GGA-PBEsol run on Ba-substituted polar orthorhombic HfO2 with Ba on 3.12% of cation sites and 1.56% of the O sites vacant to compensate it, εxx = εyy = -2% referred to the polar phase's (111) plane, this phase's own lowest-energy orientation, one SQS realization, Hf31BaO63 (remark: not checked against measurements) finished: energy relative to the polar orthorhombic Pca2_1 film = 0.0 meV per formula unit
GGA-PBEsol run on polar Pca2₁ phase of HfO2 with 6.25 cat.% Ce, εxx = εyy = +3% referred to the polar phase's (111) plane, this phase's own lowest-energy orientation, one SQS realization, Hf30Ce2O64 (remark: not checked against measurements) finished: energy relative to the polar orthorhombic Pca2_1 film = 0.0 meV per formula unit
HSE06 on r2SCAN+rVV10 geometries run on Sc-doped tetragonal (P42/nmc) ZrO2 with Sc on 6.25% of cation sites and compensating vacancies on 1.56% of O sites, εxx = εyy = +2% referred to the polar phase's (111) plane, this phase's own lowest-energy orientation, one SQS realization, Zr30Sc2O63 (remark: the same calculation in r2SCAN+rVV10 missed its lab check; the tetragonal cell is distorted, and is tetragonal only on average) finished: energy relative to the polar orthorhombic Pca2_1 film = 4.0 meV per formula unit
GGA-PBEsol run on HfO2:Ca (3.12 cat%) in the monoclinic P21/c phase with compensating V_O on 1.56% of sites, εxx = εyy = -1% referred to the polar phase's (111) plane, this phase's own lowest-energy orientation, one SQS realization, Hf31CaO63 (remark: not checked against measurements; the monoclinic phase is strongly distorted) finished: energy relative to the polar orthorhombic Pca2_1 film = 24.6 meV per formula unit
LDA run on monoclinic P21/c HfO2, pinned to the (001) surface mesh of the polar phase at +3% biaxial strain, own lowest-energy film orientation (remark: not checked against measurements) finished: energy relative to the polar orthorhombic Pca2_1 film = -121.0 meV per formula unit
r²SCAN run on monoclinic (P21/c) Hf0.5Zr0.5O2 with Ge on 6.25% of the cation sites, clamped to the polar phase's (111) plane at +2% biaxial strain, in its own lowest orientation, one quasi-random Hf15Zr15Ge2O64 cell (remark: not checked against measurements) finished: energy relative to the polar orthorhombic Pca2_1 film = 0.2 meV per formula unit
r²SCAN run on La-doped tetragonal (P42/nmc) Hf0.5Zr0.5O2 with La on 6.25% of cation sites and compensating vacancies on 1.56% of O sites, εxx = εyy = +1% referred to the polar phase's (111) plane, this phase's own lowest-energy orientation, one SQS realization, Hf15Zr15La2O63 (remark: the same calculation in r2SCAN+rVV10 missed its lab check; the tetragonal cell is distorted, and is tetragonal only on average) finished: energy relative to the polar orthorhombic Pca2_1 film = 12.9 meV per formula unit
r²SCAN run on tetragonal (P42/nmc) ZrO2 with Ba on 3.12% of the cation sites and compensating vacancies on 1.56% of the O sites, clamped to the polar phase's (111) plane at -1% biaxial strain, in its own lowest orientation, one quasi-random Zr31BaO63 cell (remark: the same calculation in r2SCAN+rVV10 missed its lab check) finished: energy relative to the polar orthorhombic Pca2_1 film = 19.5 meV per formula unit
HSE06 on r2SCAN+rVV10 geometries run on HfO2:Mg (3.12 cat%) in the monoclinic P21/c phase with compensating V_O on 1.56% of sites, εxx = εyy = -2% referred to the polar phase's (111) plane, this phase's own lowest-energy orientation, one SQS realization, Hf31MgO63 (remark: not checked against measurements; the monoclinic phase is strongly distorted) finished: energy relative to the polar orthorhombic Pca2_1 film = -21.9 meV per formula unit
HSE06 on r2SCAN+rVV10 geometries run on antipolar o-Hf0.5Zr0.5O2 (Pbca), εxx = εyy = -2% referred to the polar phase's (111) plane, this phase's own lowest-energy orientation, one SQS realization, Hf16Zr16O64 (remark: not checked against measurements) finished: energy relative to the polar orthorhombic Pca2_1 film = -17.8 meV per formula unit
LDA run on Al-doped tetragonal (P42/nmc) HfO2 with Al on 6.25% of cation sites and compensating vacancies on 1.56% of O sites, εxx = εyy = +2% referred to the polar phase's (001) plane, this phase's own lowest-energy orientation, one SQS realization, Hf30Al2O63 (remark: the same calculation in r2SCAN+rVV10 missed its lab check; the tetragonal cell is distorted, and is tetragonal only on average) finished: energy relative to the polar orthorhombic Pca2_1 film = 22.0 meV per formula unit
LDA run on Hf0.5Zr0.5O2:Ca (3.12 cat%) in the monoclinic P21/c phase with compensating V_O on 1.56% of sites, εxx = εyy = 0% referred to the polar phase's (001) plane, this phase's own lowest-energy orientation, one SQS realization, Zr16Hf15CaO63 (remark: not checked against measurements) finished: energy relative to the polar orthorhombic Pca2_1 film = -31.4 meV per formula unit
LDA run on Y-substituted polar orthorhombic Hf0.5Zr0.5O2 with Y on 6.25% of cation sites and 1.56% of the O sites vacant to compensate it, εxx = εyy = 0% referred to the polar phase's (111) plane, this phase's own lowest-energy orientation, one SQS realization, Hf15Zr15Y2O63 (remark: not checked against measurements) finished: energy relative to the polar orthorhombic Pca2_1 film = 0.0 meV per formula unit
r²SCAN run on tetragonal (P42/nmc) ZrO2 with Ge on 6.25% of the cation sites, clamped to the polar phase's (111) plane at -1% biaxial strain, in its own lowest orientation, one quasi-random Zr30Ge2O64 cell (remark: the same calculation in r2SCAN+rVV10 missed its lab check) finished: energy relative to the polar orthorhombic Pca2_1 film = -21.4 meV per formula unit
r²SCAN run on silicon-doped ZrO2, monoclinic P21/c polymorph, 6.25% cation-site doping, εxx = εyy = -2% referred to the polar phase's (001) plane, this phase's own lowest-energy orientation, one SQS realization, Zr30Si2O64 (remark: not checked against measurements; the monoclinic phase is strongly distorted) finished: energy relative to the polar orthorhombic Pca2_1 film = -40.1 meV per formula unit
GGA-PBEsol run on Mg-substituted Pbca ZrO2 (antipolar orthorhombic), Mg/(all cations) = 3.12%, compensating O vacancy site fraction = 1.56%, εxx = εyy = 0% referred to the polar phase's (111) plane, this phase's own lowest-energy orientation, one SQS realization, Zr31MgO63 (remark: not checked against measurements) finished: energy relative to the polar orthorhombic Pca2_1 film = -7.1 meV per formula unit